rhombohedral TiBaO3, Gd substitutional on Ti, 1 in 7 / PBEsol+SOC / net spin moment of the cell: 5.959 μB / largest spin moment on one atom: 6.673 μB / largest orbital moment on one atom, in size: 0.013 μB
hexagonal CsH (space group P-6m2), neutral vacancy on the H sublattice, 36-atom cell / WC / net spin moment of the cell: 1 μB / largest spin moment on one atom: 0.125 μB
Cd3HgSe4 (space group Pm), Au substituting for Cd (site 1 of 3), 1 in 12 / r2SCAN+D4 (remark: doubtful) / net spin moment of the cell: 0.250 μB / largest spin moment on one atom: 0.058 μB
monoclinic HfCu2Se3 (space group P21/m), neutral Cu-on-Hf antisite defect, 24-atom cell / r2SCAN+D3(BJ) (remark: doubtful: the moment doesn't fit the electron count, so bands are partly filled on this k-mesh) / net spin moment of the cell: 0.555 μB / largest spin moment on one atom: 0.046 μB
orthorhombic Sn2BaF5I (space group Pmma), S substitutional on F (site 3 of 3), 1 in 20 / GAM (remark: doubtful: the moment doesn't fit the electron count, so bands are partly filled on this k-mesh) / net spin moment of the cell: 0.702 μB / largest spin moment on one atom: 0.131 μB
scheelite-type ReRbO4, W substitutional on Re, 1 in 8 / HLE16 / net spin moment of the cell: 1.019 μB / largest spin moment on one atom: 0.310 μB
stannite Cu2ZnGeS4 (space group I-42m), Ni substituting for Zn, 1 in 4 / r2SCAN+rVV10 (remark: doubtful: the moment doesn't fit the electron count, so bands are partly filled on this k-mesh) / net spin moment of the cell: 1.333 μB / largest spin moment on one atom: 0.963 μB
tetragonal TiZr2GeO8 (space group I-4), Ga substitutional on Ge, 1 in 4 / SCAN+rVV10 / net spin moment of the cell: 0.990 μB / largest spin moment on one atom: 0.086 μB
rhombohedral AlCrIn2O6 (space group R3), Hg substitutional on Al, 1 in 4 / GGA-PBEsol / net spin moment of the cell: 11 μB / largest spin moment on one atom: 2.513 μB
SrZrO3 (space group Pnma), P substituting for O (site 2 of 2), 8.33% P / GGA-PBEsol (remark: doubtful: the moment doesn't fit the electron count, so bands are partly filled on this k-mesh) / net spin moment of the cell: 0.875 μB / largest spin moment on one atom: 0.413 μB
scheelite-type WBaO4, Mg substitutional on W, 25% Mg / TASK / net spin moment of the cell: 4 μB / largest spin moment on one atom: 0.799 μB
α-Ga2O3 (space group R-3c), P substituting for O, 1 in 24 / GGA-PBEsol / net spin moment of the cell: 1 μB / largest spin moment on one atom: 0.331 μB